DFT results

Formula  Space group  Method  Number of 5d electrons per lanthanum atom in filled states  Centre of gravity of the occupied La 5d states with respect to the Fermi energy [eV]  Number of 4f electrons per lanthanum atom in filled states  Centre of gravity of the occupied La 4f states with respect to the Fermi energy [eV]  Number of 2p electrons per oxygen atom in filled states  Centre of gravity of the occupied O 2p states with respect to the Fermi energy [eV]
La6O5N  C2/m  r2SCAN  1.6  -3.19  0.2  -2.95  4.7  -5.25